Simulation summary

## MnCu4Si2S7 (No. 1), neutral missing S atom (V(S)) (site 2 of 4), 28 atoms per supercell
PBEsol+DMFT results
maximum PM-phase persistent d-shell moment: 4.808 μB
largest equal-time local magnetic moment of any d shell: 4.829 μB

## FeMnGe(001) surface (No. 62), 11.2 Å thick layer
PBEsol+DMFT results
maximum PM-phase persistent d-shell moment: 3.497 μB
largest equal-time local magnetic moment of any d shell: 3.648 μB